Task: estimate the r²SCAN result for the (-111) surface of PbIn16Se7S16 [P1].
Answer: surface energy σ 0.3 J/m²

Q: What does r2SCAN+U give for V4Si3O16 [I-43d]?
A: The volume per atom is 19 Å^3/atom.

Q: What does r²SCAN give for Mg3W4OHS8Cl5 [P3]?
A: The density is 4.69 g cm⁻³ and the atomization energy per atom is 4.73 eV atom⁻¹.

Task: estimate the r2SCAN+rVV10 result for SrCaYAgHg2O6 [P21/m].
Answer: formation enthalpy -2.1 eV atom⁻¹